Q: What does MACE-MPA-0 (machine-learned potential) give for monoclinic Ge$_2$BiSb$_3$Te$_8$ (space group Cm)?
A: The min. optical phonon freq. at Γ (imag. as negative) is -58.50 1/cm.

Q: What does LDA give for Zn3Se2Te (space group Imm2)?
A: The min. optical phonon freq. at Γ (imag. as negative) is 58.83 1/cm.

Q: What does PBEsol give for rhombohedral CaSnO$_3$ (calcium tin oxide) (space group R$\bar{3}$) (+1% uniaxial strain along [0001], other dimensions held)?
A: The min. optical phonon freq. at Γ (imag. as negative) is 150.1 1/cm, the mean electronic dielectric constant ε$_∞$ is 3.882, the long-wavelength refractive index n$_∞$ averaged over polarisation directions is 1.970 and the birefringence (n$_e$ − n$_o$) is -0.090.

Q: What does PBE give for hexagonal Be$_2$InN$_2$Cl (space group P$\bar{6}$m2)?
A: The min. optical phonon freq. at Γ (imag. as negative) is -76.09 1/cm.

Q: What does EAM (force field) give for rhombohedral Pt$_3$NiAl$_4$ intermetallic (space group R3) (+1% biaxial strain in the (0001) plane, other dimensions held)?
A: The min. optical phonon freq. at Γ (imag. as negative) is 48.74 1/cm.

Task: estimate the rigid-ion Morse (force field) result for orthorhombic GeSi$_3$O$_8$ (space group Cmmm).
Answer: min. optical phonon freq. at Γ (imag. as negative) 192.2 1/cm

Task: estimate the GFN1-xTB (tight binding) result for orthorhombic In$_3$Ga$_2$N$_4$As (space group Imm2).
Answer: min. optical phonon freq. at Γ (imag. as negative) 18.76 1/cm

Task: estimate the MACE-MPA-0 (machine-learned potential) result for tetragonal yttrium indium nitride (YInN$_2$) (space group P4/mmm).
Answer: min. optical phonon freq. at Γ (imag. as negative) 105.8 1/cm

Task: estimate the PBEsol result for tetragonal PTO.
Answer: min. optical phonon freq. at Γ (imag. as negative) 89.34 1/cm and mean electronic dielectric constant ε$_∞$ 7.188
When it is measured, the electronic permittivity is 7 (300 K).

Task: estimate the PBEsol result for tetragonal lithium strontium tin sulfide (Li$_2$SrSnS$_4$) (space group I$\bar{4}$2m) (+2.4% uniaxial strain along [100]).
Answer: min. optical phonon freq. at Γ (imag. as negative) 92.42 1/cm, mean electronic dielectric constant ε$_∞$ 5.360 and long-wavelength refractive index n$_∞$ averaged over polarisation directions 2.315

Q: What does MACE-MPA-0 (machine-learned potential) give for dhcp aluminum?
A: The min. optical phonon freq. at Γ (imag. as negative) is 80.40 1/cm.

Task: estimate the MACE-MPA-0 (machine-learned potential) result for cubic CuAl intermetallic (space group Fd$\bar{3}$m).
Answer: min. optical phonon freq. at Γ (imag. as negative) 110.7 1/cm

Task: estimate the PET-OMat-S (machine-learned potential) result for tetragonal STO (space group I4/mcm) (+1% uniaxial strain along [001]).
Answer: min. optical phonon freq. at Γ (imag. as negative) -183.1 1/cm

Q: What does MACE-MPA-0 (machine-learned potential) give for NaBaTiBiO6 (space group F-43m)?
A: The min. optical phonon freq. at Γ (imag. as negative) is -87.33 1/cm.

Task: estimate the PBE result for tetragonal vanadium molybdenum carbide (VMoC$_2$) (space group P4/mmm).
Answer: min. optical phonon freq. at Γ (imag. as negative) 188.3 1/cm

Q: What does optB88-vdW give for LiBaF3 (space group Pm-3m) (+3% shear strain between [110] and [001])?
A: The min. optical phonon freq. at Γ (imag. as negative) is 126.7 1/cm.

Task: estimate the PBE result for tetragonal lead strontium hafnium oxide (PbSrHf$_2$O$_6$) (space group P4/mmm) (at 3 GPa).
Answer: min. optical phonon freq. at Γ (imag. as negative) -81.33 1/cm

Task: estimate the PET-OMat-S (machine-learned potential) result for tetragonal gallium aluminum antimonide (GaAlSb$_2$) (space group P$\bar{4}$m2) (+3% uniaxial strain along [110]).
Answer: min. optical phonon freq. at Γ (imag. as negative) 55.39 1/cm

Task: estimate the PBE result for monoclinic indium gallium nitride (In$_3$GaN$_4$) (space group Cm).
Answer: min. optical phonon freq. at Γ (imag. as negative) 86.92 1/cm

Task: estimate the PBEsol result for L12 CuNi$_3$ (at 2 GPa).
Answer: min. optical phonon freq. at Γ (imag. as negative) 210.2 1/cm

Q: What does optB88-vdW give for rock-salt scandium mononitride (space group Fm$\bar{3}$m) (+1.5% uniaxial strain along [001])?
A: The min. optical phonon freq. at Γ (imag. as negative) is 232.3 1/cm.

Q: What does r2SCAN give for InAl2BP4 (space group P3m1) (+1.5% uniaxial strain along [0001], other dimensions held)?
A: The min. optical phonon freq. at Γ (imag. as negative) is 59.65 1/cm.

Task: estimate the PBE result for a two-dimensional structure of tungsten molybdenum selenide (WMoSe$_4$) (+4% biaxial strain in its plane).
Answer: min. optical phonon freq. at Γ (imag. as negative) 92.23 1/cm

Q: What does PBE give for rhombohedral InBN$_2$ (space group R3m) (remark: doubtful)?
A: The min. optical phonon freq. at Γ (imag. as negative) is 106.2 1/cm and the mean electronic dielectric constant ε$_∞$ is 8.314.

Task: estimate the PET-OMat-S (machine-learned potential) result for rhombohedral CrVPt$_2$Cd$_2$ intermetallic (space group R3m) (remark: not the ground state).
Answer: min. optical phonon freq. at Γ (imag. as negative) 42.96 1/cm

Task: estimate the PBE result for InYAl2N4 (space group P3m1).
Answer: min. optical phonon freq. at Γ (imag. as negative) 60.65 1/cm

Task: estimate the PET-OMAD-S (machine-learned potential) result for orthorhombic zirconium titanium silicide (ZrTi$_3$Si$_4$) (space group Pmm2).
Answer: min. optical phonon freq. at Γ (imag. as negative) 63.42 1/cm

Task: estimate the r2SCAN result for In2AlAs3 (space group I-4m2) (-1.2% biaxial strain in the (110) plane).
Answer: min. optical phonon freq. at Γ (imag. as negative) 52.92 1/cm

Q: What does rigid-ion Morse (force field) give for Mg5Zn2O7 (space group R-3m)?
A: The min. optical phonon freq. at Γ (imag. as negative) is 82.81 1/cm.

Task: estimate the MACE-MPA-0 (machine-learned potential) result for a two-dimensional structure of ZrTe$_2$ (zirconium ditelluride).
Answer: min. optical phonon freq. at Γ (imag. as negative) 96.56 1/cm

Q: What does WC give for In3GaPAs3 (space group Pmm2)?
A: The min. optical phonon freq. at Γ (imag. as negative) is 43.47 1/cm.

Task: estimate the PBE result for cubic cobalt iron silicide (Co$_2$FeSi) (space group Fm$\bar{3}$m).
Answer: min. optical phonon freq. at Γ (imag. as negative) 232.6 1/cm